Formula & Symmetry & Case & Method & Remark & Result \\
\hline
Mo13 Ta3 & Amm2, No. 38 & Hf-on-Ta substitution (site 1 of 2), 1 in every 6 substituted & HSE06 & - & energy of substitution 0.58 eV \\
CoAl5 & I4/mcm & neutral Co vacancy, 24-atom cell & r2SCAN & - & density of states within about 0.4 eV of the Fermi energy 0.315 states/eV per atom \\
chalcopyrite ZGP & - & Ru-on-Zn substitution, 1 in every 8 substituted & PBEsol & - & energy of substitution 1.06 eV \\
Ca4 F2 O3(0 0 1) slab & C2/m, No. 12 & 14.3 Å thin film & HSE06 & - & surface formation energy 0.37 J/m^2 \\
Ru2 Si1 W1 & - & thin film exposing the (110) face, ~8 Å thick, indexed on the ordered crystal's axes & HISS & - & vacuum work function 4.82 eV \\
ZrCoNiSn & F-43m & Ir substituting for Co, 1 in 8 & PBEsol & - & energy of substitution -0.29 eV \\
A15 Nb$_{3}$Ir & - & Mg-on-Ir substitution, 1 in every 8 substituted & PET-OMAD-S (machine-learned potential) & - & energy of substitution 2.60 eV \\
Ag7 Al1 & Fm$\bar{3}$m, No. 225 & Sn-on-Al substitution, 1 in every 4 substituted & r2SCAN+SOC & - & density of states within about 0.4 eV of the Fermi energy 0.233 states/eV per atom \\
ordered Hf$_{0.75}$Ti$_{0.25}$As(11$\bar{2}$0) slab & P3m1, No. 156 & 5.6 Å thin film & HSE06 & doubtful: it includes the strain energy of another functional's geometry & surface formation energy 1.56 J/m^2 \\
YPd7Si2 & I4/mmm & neutral H interstitial, 30-atom cell, from the pure elements & LDA & doubtful: it includes the strain energy of another functional's geometry & formation energy -0.46 eV \\
Be1 Cl3 Rb1 & Cmc2$_{1}$, No. 36 & - & HSE06 & - & theoretical widest band gap in the vicinity of the Fermi level 6.742 eV; theoretical E$_{LUMO}$ − E$_{HOMO}$ 6.742 eV \\
strontium yttrium oxide & Cmcm, No. 63 & Na-on-Sr substitution, Na doping level: 25% & r2SCAN+D3(BJ) & - & net magnetic moment of the simulation cell (spin only) 1 μB; largest single-site spin moment (m$_{max}$) 0.134 μB \\
Rh1 Ti7(0 1 0) slab & Immm, No. 71 & 11.2 Å thin film & HSE06 & - & density of states within about 0.2 eV of the Fermi energy 0.916 states/eV per atom \\
Al3 Cu2 Pt3 & P4mm, No. 99 & - & BEEF-vdW & - & density of states within about 0.4 eV of the Fermi energy 0.364 states/eV per atom \\
Hf2 Na1 O6 Zr1 & Cm, No. 8 & - & vdW-DF & doubtful: it includes the strain energy of another functional's geometry & heat of formation -3.25 eV/atom \\
B2 Li2 S5 & Cmcm, No. 63 & C-on-B substitution, 1 in every 8 substituted & PBEsol+D3(BJ) & - & net magnetic moment of the simulation cell (spin only) 1 μB; largest single-site spin moment (m$_{max}$) 0.188 μB \\